At the OFR2 level, the (110) surface of ZnCoRhTi (F4̄3m) (10.4 Å thick film) shows a work function of 4.5 eV.
At the GGA-PBEsol level, the (100) surface of SrPdAl3 (I4mm) (8.7 Å film) shows a work function of 3.8 eV.
According to r2SCAN+SOC, the (010) surface of PtNbSi (Pnma) (5.7 Å thick film) has a work function of 4.6 eV.
According to GGA-PBEsol, the (100) surface of ordered Si₀.₅Ge₀.₂₅Sn₀.₂₅ (P2/m) (20.0 Å layer with hydrogen surface passivation) has a work function of 4.1 eV.
According to GGA-PBEsol, the (100) surface of TaHf₂Si₂ (P4/mbm) (13.6 Å thick film) has a work function of 4.0 eV.
At the BEEF-vdW level, a thin (100)-oriented layer of Al₂Hf₃ (approx. thickness 11 Å, Sn instead of the outermost Al) shows a work function of 4.1 eV.
According to LDA, the (10-10) surface of Hf2IrAl3 (P63/mmc) (9.0 Å film) has a work function of 3.7 eV.
At the GGA-PBEsol level, the (101̄0) surface of InPt₂Ca (P6₃/mmc) (7.9 Å thick film) shows a work function of 3.7 eV.
According to r²SCAN, the (110) surface of SnInAu (F4̄3m) (9.3 Å thick film) (remark: doubtful) has a work function of 4.3 eV.
At the HISS level, a thin (101̄0)-oriented layer of Sn₂Hf₆Ge (roughly 13 angstroms thick, using the ordered phase's crystallographic axes) shows a work function of 4.0 eV.
At the vdW-DF-cx level, the (101) surface of Mg₄Sr (I4/m) (12.8 Å thick film) shows a work function of 2.8 eV.
At the r2SCAN+rVV10 level, the (010) surface of NiPt₂Fe₃ (C2/m) (7.9 Å thick film) shows a work function of 4.5 eV.
At the r2SCAN+SOC level, the (010) surface of Au₄HfSc (C2/m) (3.5 Å thick film) shows a work function of 4.3 eV.
According to r²SCAN, the (100) surface of Mo₄Ta₅ (I4/mmm) (9.6 Å thick film) has a work function of 4.0 eV.
According to GGA-PBEsol, the (101̄0) surface of Cu₃SrSi₂ (P6₃/mmc) (10.4 Å thick film) has a work function of 4.2 eV.
According to rMGGAC, the (001) surface of SnV (I4/mmm) (7.4 Å thick film) has a work function of 4.2 eV.
At the HSE06 level, the (001) surface of ZnPd₄Ti₄ (I4/mmm) (5.7 Å thick film) shows a work function of 3.9 eV.
At the HSE12s level, the (101̄0) surface of Ni₃Ti₃Ge₂Si (P6̄2m) (10.7 Å thick film) shows a work function of 3.6 eV.
At the vdW-DF2 level, the (001) surface of B20 PtAl (P213) (9.7 Å film) shows a work function of 4.5 eV.
According to GGA-PBEsol, the (110) surface of Co₂VMg (P4/mmm) (8.1 Å thick film) has a work function of 4.4 eV.
At the r2SCAN+SOC level, the (110) surface of Zn₂AgSc (F4̄3m) (9.0 Å thick film) shows a work function of 4.1 eV.
At the r²SCAN level, the (100) surface of Ni7Ge2Si (I4/mmm) (5.4 Å film) shows a work function of 4.6 eV.
According to HSE12s+SOC, the (100) surface of PtAg3 (I4/mmm) (8.1 Å film) has a work function of 4.5 eV.
At the HSE06 level, the (010) surface of Pt₃Ti₂ (Cmcm) (7.1 Å thick film) shows a work function of 4.5 eV.